Computed values

Calculations on W self-diffusion in bulk bcc W with DFT (PBEsol) (remark: the same calculation in r2SCAN missed its lab check) yield an Evf of W of 3.39 eV and a W self-interstitial formation energy of 10.66 eV.